{"formula": "Zr3Co3ZnHg2", "sg": "Amm2", "xc": "r2SCAN", "net spin moment [μ_B/atom]": 0.27}
{"formula": "Mg3Ru2PtSn3", "sg": "P-62m", "xc": "r2SCAN", "formation energy per atom [eV per atom]": -0.31}
{"formula": "BGO (bismuth germanate)", "case": "point defect In_Ge, 1 out of 6", "xc": "TASK", "calculated largest gap near E_F [eV]": 4.759, "calculated occupied-unoccupied gap [eV]": 0.000, "lab value": "undoped Bi4Ge3O12 (eulytite, I-43d): band gap = 4.1 eV (298 K, approximate)"}
{"formula": "Sc3AuAl2", "sg": "P4/mmm", "xc": "PET-OMat-S (machine-learned potential)", "Voigt–Reuss–Hill shear modulus [GPa]": 32.00, "E_VRH [GPa]": 84.85, "elastic constant C11 [GPa]": 97.21, "elastic constant C12 [GPa]": 78.34, "elastic constant C13 [GPa]": 75.13, "elastic constant C33 [GPa]": 84.81}
{"formula": "Cs2NaAlF6", "sg": "Fm-3m", "case": "point defect Na_Al⁰, 40 atoms/cell", "xc": "LDA", "net magnetic moment of the simulation cell (spin only) [Bohr magnetons]": 2, "max. atomic spin moment m_s [Bohr magnetons]": 0.203}
{"formula": "CaMgLaPt2", "sg": "F222", "xc": "SevenNet-l3i5 (machine-learned potential)", "volume [Å³/atom]": 23.5}
{"formula": "MgCu2SiS2Se2", "sg": "Fmm2", "case": "(110) surface, 8.3 Å film", "xc": "BEEF-vdW", "calculated bandgap energy [eV]": 0.83}
{"formula": "ordered CdSe0.875Te0.125", "sg": "Pm", "case": "point defect Se_i⁰, 32 atoms/cell", "xc": "optB88-vdW", "calculated largest gap near E_F [eV]": 0.231, "calculated occupied-unoccupied gap [eV]": 0.231}
{"formula": "ordered Sc0.5In0.125Ga0.375N", "sg": "P3m1", "case": "point defect V_N⁰ (site 8 of 8), 48 atoms/cell", "xc": "PBEsol", "remark": "doubtful: the moment doesn't fit the electron count, so bands are partly filled on this k-mesh", "net magnetic moment of the simulation cell (spin only) [Bohr magnetons]": 0.875, "max. atomic spin moment m_s [Bohr magnetons]": 0.068}
{"formula": "K2TeBr4I2", "sg": "C2/m", "case": "neutral I-on-Te antisite, 36-atom cell", "xc": "r2SCAN", "net magnetic moment of the simulation cell (spin only) [Bohr magnetons]": 1, "max. atomic spin moment m_s [Bohr magnetons]": 0.317}
{"formula": "AuAg2SiSe4", "sg": "I-42m", "xc": "PBEsol", "bulk elastic modulus [GPa]": 65}
{"formula": "RbClF", "sg": "I4/mmm", "case": "(001) surface, 9.2 Å film", "xc": "PBEsol", "E_vac − E_CBM [eV]": 2.86}
{"formula": "LaCoNiP2", "sg": "I-4m2", "xc": "PBEsol", "min. optical phonon freq. at Γ (imag. as negative) [cm-1]": 122.7}
{"formula": "Ca3Rh8In", "sg": "R3m", "case": "point defect Pd_Rh (site 2 of 4), 1 out of 32", "xc": "r2SCAN+SOC", "electronic density of states near the Fermi level (within about 0.4 eV) [states/eV per atom]": 0.920}
{"formula": "MnFePtNi3", "sg": "P4mm", "xc": "MACE-MPA-0 (machine-learned potential)", "volume [Å³/atom]": 12.4}
{"formula": "Zr2TiSi2", "sg": "P4/mbm", "case": "Sc substituting for Ti, 1 in 6", "xc": "r2SCAN", "ΔE_sub [eV]": 0.14}
{"formula": "W5MoIr5Cu", "sg": "Pm", "case": "point defect Ta_W (site 5 of 5), 1 out of 10", "xc": "MS0", "electronic density of states near the Fermi level (within about 0.4 eV) [states/eV per atom]": 0.585}
{"formula": "AgAl4", "sg": "I4/m", "case": "Sn substituting for Al (site 1 of 2), 1 in 32", "xc": "HSE06", "electronic density of states near the Fermi level (within about 0.4 eV) [states/eV per atom]": 0.315}
{"formula": "Y3Sb2S", "sg": "P-3m1", "case": "(10-10) surface, 10.8 Å film", "xc": "r2SCAN", "electronic density of states near the Fermi level (within about 0.2 eV) [states/eV per atom]": 0.580}
{"formula": "Ca3Ga4Al2", "sg": "C2/m", "case": "point defect Al_Ca⁰ (12-fold site), 27 atoms/cell", "xc": "HSE06", "electronic density of states near the Fermi level (within about 0.4 eV) [states/eV per atom]": 0.320}
{"formula": "VTaNbC3", "sg": "P3m1", "case": "point defect Ta_Nb⁰ (site 2 of 2), 48 atoms/cell", "xc": "r2SCAN+rVV10+SOC", "remark": "doubtful: this method may have relaxed the cell to another structure than the given one", "electronic density of states near the Fermi level (within about 0.4 eV) [states/eV per atom]": 0.385}
{"formula": "RaCd2As2(11-20)", "sg": "P-3m1", "case": "4.5 Å thin film", "xc": "TM", "remark": "doubtful: it includes the strain energy of another functional's geometry", "surface energy σ [J/m2]": 0.58}
{"formula": "L10 AuCu", "sg": "P4/mmm", "xc": "MVS", "electronic density of states near the Fermi level (within about 0.4 eV) [states/eV per atom]": 0.276}
{"formula": "TiCuAl", "sg": "P-6m2", "xc": "PBEsol", "bulk elastic modulus [GPa]": 131}